tetragonal Zn3CrZr4 (P4/mmm, tetragonal), (110) surface plane, 6.9-Å-thick slab; DFT-r2SCAN (remark: doubtful); electron work function: 4.15 eV
orthorhombic Ni3Rh (Pmmn, orthorhombic), (001) surface plane, 8.8-Å-thick slab; DFT-PBEsol; electron work function: 5.09 eV
TiNb2Mn3 (P4/mmm), (110) surface, 8.5 Å film; AM05; electron work function: 4.17 eV
orthorhombic Pt2Mo (Immm, orthorhombic), (001) surface plane, 16.5-Å-thick slab; DFT-PBEsol; electron work function: 5.52 eV
tetragonal PtRh4Ta5 (P4/mmm, tetragonal), (110) surface plane, 8.0-Å-thick slab; DFT-HSE06; electron work function: 4.54 eV
rhombohedral Ga2Fe3 (R-3m, rhombohedral), (11-20) surface plane, 4.0-Å-thick slab; HSE12 (remark: doubtful: the cells may be in different spin or electronic states, so their differences needn't come from the stated change); electron work function: 4.40 eV
Ir7Rh3 (C2/m), (100) surface, 13.5 Å film; DFT-r2SCAN; electron work function: 4.87 eV
hexagonal GaAu2Sr (P63/mmc, hexagonal), (10-10) surface plane, 11.7-Å-thick slab; MS-PBEl; electron work function: 3.29 eV
WPt2 (Cmcm), (001) surface, 9.0 Å film; WC; electron work function: 5.40 eV
monoclinic Y6C2NTe3 (C2/m, monoclinic), (010) surface plane, 11.3-Å-thick slab; SOGGA; electron work function: 3.22 eV
rhombohedral AuPd2Ca4 (R-3m, rhombohedral), (10-11) surface plane, 12.7-Å-thick slab; r²SCAN+SOC; electron work function: 2.72 eV
orthorhombic NiVGe (Pnma, orthorhombic), (110) surface plane, 7.7-Å-thick slab; DFT-PBEsol; electron work function: 4.37 eV